First-principles data

Formula  Symmetry  System  Functional  Remark  Result
Bi<sub>3</sub>GaAg<sub>3</sub>S<sub>8</sub>  R-3m  neutral Ag interstitial (Ag<sub>i</sub>), 30-site supercell  HSE06  -  density of states within about 0.4 eV of the Fermi energy 0.188 states/eV per atom
V3Co  Pm-3n  -  LDA  -  density of states within about 0.4 eV of the Fermi energy 1.088 states/eV per atom
Ni<sub>4</sub>W  C2/m  -  optB86b-vdW  -  density of states within about 0.4 eV of the Fermi energy 1.003 states/eV per atom
CrV<sub>3</sub>  P4/mmm  Mn on the Cr site (Mn<sub>Cr</sub>), substituted fraction x = 1/8  HISS  -  density of states within about 0.4 eV of the Fermi energy 0.813 states/eV per atom
Ti3Cu3O  Fd-3m  Ge substituting for Cu (12-fold site), 1 in 12  PBEsol  doubtful: the average over energy may be far from the value at the Fermi level itself, and can even change the other way  density of states within about 0.4 eV of the Fermi energy 0.871 states/eV per atom
PdZr<sub>2</sub>Si<sub>2</sub>  Immm  neutral missing Pd atom (v<sub>Pd</sub>), 35-site supercell  HSEsol  -  density of states within about 0.4 eV of the Fermi energy 0.488 states/eV per atom
Ga<sub>4</sub>PdSc  P2<sub>1</sub>/m  Pb on the Ga site (Pb<sub>Ga</sub>) (10-fold site), substituted fraction x = 1/16  r2SCAN+SOC  -  density of states within about 0.4 eV of the Fermi energy 0.302 states/eV per atom
Al<sub>5</sub>RuMo<sub>2</sub>  P4/mmm  Fe on the Ru site (Fe<sub>Ru</sub>), substituted fraction x = 1/4  optB88-vdW  -  density of states within about 0.4 eV of the Fermi energy 0.664 states/eV per atom; spin polarization near the Fermi level -0.77 %; maximum local spin moment 1.936 Bohr magnetons
La4InGe  P21/m  -  r²SCAN  -  density of states within about 0.4 eV of the Fermi energy 1.030 states/eV per atom
Ti6ZnGa  Pm-3  Ge substituting for Ga, 1 in 4  HSE06  -  density of states within about 0.4 eV of the Fermi energy 0.743 states/eV per atom
InAu<sub>5</sub>  R32  Pb on the In site (Pb<sub>In</sub>), substituted fraction x = 1/4  TPSS  doubtful  density of states within about 0.4 eV of the Fermi energy 0.332 states/eV per atom
Pd7ZnAs2Te2  I4/mmm  -  r²SCAN  -  density of states within about 0.4 eV of the Fermi energy 0.387 states/eV per atom
Au<sub>4</sub>NiMg<sub>2</sub>  I4/mmm  -  PBEsol  -  density of states within about 0.4 eV of the Fermi energy 0.312 states/eV per atom
AlMoTiN  P-3m1  O on the N site (O<sub>N</sub>) (next to 6 Mo), substituted fraction x = 1/8  r²SCAN  -  density of states within about 0.4 eV of the Fermi energy 0.501 states/eV per atom
Nb2AuC  R-3m  Cu substituting for Au, 1 in 7  r2SCAN+D3(BJ)-ATM  -  density of states within about 0.4 eV of the Fermi energy 0.498 states/eV per atom
Ti2AlC  R3m  -  r²SCAN  -  density of states within about 0.4 eV of the Fermi energy 0.396 states/eV per atom
Ge<sub>3</sub>Si<sub>2</sub>C  P3m1  neutral Si-on-Ge antisite defect (Si<sub>Ge</sub>) (next to 1 C), 54-site supercell  r2SCAN+rVV10  -  density of states within about 0.4 eV of the Fermi energy 0.094 states/eV per atom
Nb3Co  Pm-3n  -  BEEF-vdW  -  density of states within about 0.4 eV of the Fermi energy 1.082 states/eV per atom; G<sub>Hill</sub> 83.32 GPa; isotropic Young's modulus in the Voigt–Reuss–Hill (VRH) scheme 217.9 GPa; elastic constant C<sub>11</sub> 366.8 GPa; elastic constant C<sub>12</sub> 99.53 GPa; elastic constant C<sub>44</sub> 60.15 GPa
Ni<sub>8</sub>YMg<sub>3</sub>  R3m  Ca on the Mg site (Ca<sub>Mg</sub>) (next to 4 Mg and 12 Ni), substituted fraction x = 1/12  HISS  -  density of states within about 0.4 eV of the Fermi energy 0.519 states/eV per atom
NbWMn4  P-3m1  -  HSE06  -  density of states within about 0.4 eV of the Fermi energy 0.865 states/eV per atom
Ga<sub>7</sub>Ag<sub>2</sub>Sr<sub>3</sub>  C2/m  neutral missing Ag atom (v<sub>Ag</sub>), 36-site supercell  r²SCAN  -  density of states within about 0.4 eV of the Fermi energy 0.374 states/eV per atom
gupeiite (triiron silicide)  -  Sn on the Si site (Sn<sub>Si</sub>), substituted fraction x = 1/8  PBEsol  -  density of states within about 0.4 eV of the Fermi energy 0.898 states/eV per atom; spin polarization near the Fermi level 11.31 %; maximum local spin moment 2.556 Bohr magnetons
BiNb<sub>5</sub>  C2/m  Sb on the Bi site (Sb<sub>Bi</sub>), substituted fraction x = 1/4  HSE12s  -  density of states within about 0.4 eV of the Fermi energy 0.609 states/eV per atom
GaNi<sub>2</sub>S<sub>3</sub>  Cc  -  HSE06  -  density of states within about 0.4 eV of the Fermi energy 0.524 states/eV per atom